With DFT-PBEsol, we obtain for In2Al2PAs3 in R3m (shear strain of +3.38% between the [1-100] and [11-20] directions) an energy relative to the unstrained cell of 3.270 meV/atom and a shear stress of 1.252 GPa.
With DFT (r2SCAN), we obtain for RuGa2 in Fddd ((100) plane strained biaxially by -1%) an energy relative to the unstrained cell of 3.398 meV/atom and a mean in-plane stress, positive in tension of -3.953 GPa.
Calculations on MgLu3O in Pm-3m ((111) plane strained biaxially by +1%) with PET-OMAD-S (machine-learned potential) yield an energy relative to the unstrained cell of 1.962 meV/atom and a mean in-plane stress, positive in tension of 1.589 GPa.
Calculations on β′-MoO3 in P21/c (+2.25% shear strain between [010] and [001]) with PET-MAD-S 1.6 (machine-learned potential) yield an energy relative to the unstrained cell of 1.126 meV/atom and a shear stress of 1.161 GPa.
Calculations on alpha-Li2O (+2.4% biaxial strain parallel to (110), zero out-of-plane strain) with DFT (LDA) yield an energy relative to the unstrained cell of 5.830 meV/atom and a mean in-plane stress, positive in tension of 4.709 GPa.
Calculations on ZnSe (uniaxially strained by +3% along [111]) with Stillinger-Weber (force field) yield an energy relative to the unstrained cell of 5.236 meV/atom and a uniaxial stress, positive in tension of 2.567 GPa.
With DFT (r2SCAN), we obtain for Na2YBiTe4 in P2/m ((100) plane strained biaxially by +1%) an energy relative to the unstrained cell of 1.063 meV/atom and a mean in-plane stress, positive in tension of 0.517 GPa.
Calculations on ordered ZnS0.4Se0.6 in Imm2 (uniaxially strained by -2.4% along [010]) with Stillinger-Weber (force field) yield an energy relative to the unstrained cell of 3.474 meV/atom and a uniaxial stress, positive in tension of -2.251 GPa.
Calculations on Pt3Al in Pm-3m (-2.4% biaxial strain in the (001) plane) with OFR2 (remark: doubtful) yield an energy relative to the unstrained cell of 20.75 meV/atom.
Calculations on AcSCl in F-43m (+1% biaxial strain parallel to (111), zero out-of-plane strain) with DFT-PBEsol yield an energy relative to the unstrained cell of 2.104 meV/atom and a mean in-plane stress, positive in tension of 1.272 GPa.
Calculations on HfV3P2 in I4mm ((110) plane strained biaxially by +1.5%) with PET-OMAD-S (machine-learned potential) yield an energy relative to the unstrained cell of 7.781 meV/atom and a mean in-plane stress, positive in tension of 5.994 GPa.
Calculations on ordered Ga0.75Al0.25N in R3m (uniaxially strained by -1.6% along [11-20]) with DFT-PBEsol yield an energy relative to the unstrained cell of 2.629 meV/atom and a uniaxial stress, positive in tension of -4.755 GPa.
Calculations on GaCl in Cmcm (+1.6% [001] uniaxial strain, lateral dimensions fixed) with PET-OMat-S+D3(BJ) (machine-learned potential) (remark: doubtful: it relaxed to a cell whose proportions differ from the given one's by over 8%) yield an energy relative to the unstrained cell of 1.417 meV/atom and a uniaxial stress, positive in tension of 1.073 GPa.
Calculations on NaBO2 in Cmc21 (+3% [010] uniaxial strain, lateral dimensions fixed) with vdW-DF3-opt2 yield an energy relative to the unstrained cell of 4.180 meV/atom and a uniaxial stress, positive in tension of 3.604 GPa.
With DFT (LDA), we obtain for Cd5SSe3Te in R3m (uniaxially strained by +1.2% along [11-20]) an energy relative to the unstrained cell of 0.457 meV/atom and a uniaxial stress, positive in tension of 0.455 GPa.
Calculations on YSc2InN4 in Cmmm ((001) plane strained biaxially by +0.5%) with DFT (r2SCAN) yield an energy relative to the unstrained cell of 0.689 meV/atom and a mean in-plane stress, positive in tension of 2.045 GPa.
With LAK, we obtain for SrAsH in P21/m (-1.6% biaxial strain in the (010) plane) an energy relative to the unstrained cell of 2.788 meV/atom and a mean in-plane stress, positive in tension of -1.217 GPa.
With DFT (r2SCAN), we obtain for CdSnO3 in P21/m (uniaxially strained by -0.75% along [010]) an energy relative to the unstrained cell of 0.479 meV/atom and a uniaxial stress, positive in tension of -1.370 GPa.
With PBEsol+D3, we obtain for Cu2SiS3 in Imm2 ((010) plane strained biaxially by -2.25%) an energy relative to the unstrained cell of 9.235 meV/atom and a mean in-plane stress, positive in tension of -3.932 GPa.
With DFT-PBEsol, we obtain for Ag2ZnSiS4 in Pmn21 ((001) plane strained biaxially by -1%) an energy relative to the unstrained cell of 1.447 meV/atom and a mean in-plane stress, positive in tension of -1.155 GPa.
Calculations on KRbMg3GeP4 in P2 (uniaxially strained by -2.4% along [001]) with DFT (r2SCAN) yield an energy relative to the unstrained cell of 1.468 meV/atom and a uniaxial stress, positive in tension of -0.800 GPa.
With PET-OMAD-S (machine-learned potential), we obtain for HfCoNiSi3 in R3m (+1% biaxial strain parallel to (0001), zero out-of-plane strain) an energy relative to the unstrained cell of 2.992 meV/atom and a mean in-plane stress, positive in tension of 3.319 GPa.
Calculations on Na2PbCdCl6 in R3 (uniaxially strained by +1% along [1-100]) with DFT-PBEsol yield an energy relative to the unstrained cell of 0.182 meV/atom and a uniaxial stress, positive in tension of 0.223 GPa.
With MACE-MPA-0 (machine-learned potential), we obtain for Sr4ZnCdBi4 in Cm ((001) plane strained biaxially by +1.2%) an energy relative to the unstrained cell of 1.206 meV/atom and a mean in-plane stress, positive in tension of 0.514 GPa.
With r2SCAN+D3(BJ), we obtain for TiSnS4 in P3m1 ((0001) plane strained biaxially by -1%) an energy relative to the unstrained cell of 2.364 meV/atom and a mean in-plane stress, positive in tension of -1.807 GPa.
Calculations on TaNbO2Br4I2 in Cm (uniaxially strained by -0.8% along [001]) with r2SCAN+rVV10 yield an energy relative to the unstrained cell of 0.110 meV/atom and a uniaxial stress, positive in tension of -0.152 GPa.
Calculations on zincblende MgSe ((111) plane strained biaxially by +2.4%) with TM yield an energy relative to the unstrained cell of 7.882 meV/atom and a mean in-plane stress, positive in tension of 2.010 GPa.
With DFT (r2SCAN), we obtain for Mg2La2Pd in I4/mmm ((001) plane strained biaxially by +3%) an energy relative to the unstrained cell of 9.042 meV/atom and a mean in-plane stress, positive in tension of 1.616 GPa.
With DFT (r2SCAN), we obtain for KBa2BiO5 in Immm (-3% biaxial strain parallel to (010), zero out-of-plane strain) an energy relative to the unstrained cell of 23.76 meV/atom and a mean in-plane stress, positive in tension of -7.223 GPa.
Calculations on Ta2O5 in Cmmm (shear strain of +1.2% between the [100] and [010] directions) with DFT (r2SCAN) yield an energy relative to the unstrained cell of 0.095 meV/atom and a shear stress of 0.184 GPa.
Calculations on high-pressure clinoenstatite (MgSiO3) ((001) plane strained biaxially by -0.75%) with DFT-PBEsol yield an energy relative to the unstrained cell of 0.820 meV/atom and a mean in-plane stress, positive in tension of -1.760 GPa.
With PET-MAD-S 1.6 (machine-learned potential), we obtain for Co3Si in P63/mmc (uniaxially strained by -2.4% along [0001]) an energy relative to the unstrained cell of 7.359 meV/atom and a uniaxial stress, positive in tension of -9.647 GPa.